DFT results

We ran DD-PBE0 on HSE06 geometries on Ge_Y-H_i in cubic yttrium sesquioxide (charge +1, spin 1/2, on the Y site with 6 O at a mean 2.28 Å, about C1 symmetry) (remark: this charge is never the stable one) and found that its net spin on all the Ge atoms is 0.35 electrons, its net spin on all the H atoms is 0.16 electrons, its net spin on all the O atoms is 0.47 electrons and its net spin on all the Y atoms is 0.02 electrons. We ran r2SCAN on HSE06 geometries on the point defect Mn_i in zinc-blende Si0.5Ge0.5 (F-43m) (an ordered alloy, charge 0, spin 3/2, about C3v symmetry) (remark: the ground state is unsure) and found that its net spin on all the Ge atoms is -0.20 electrons, its net spin on all the Mn atoms is 3.28 electrons and its net spin on all the Si atoms is -0.09 electrons. We ran DD-PBE0 on HSE06 geometries on N on O's site next to Si on Ge's site in rutile GeO2 (P42/mnm) (charge 0, spin 1/2, about C2v symmetry) and found that its net spin on all the Ge atoms is -0.01 electrons, its net spin on all the N atoms is 0.89 electrons, its net spin on all the O atoms is 0.13 electrons and its net spin on all the Si atoms is -0.01 electrons.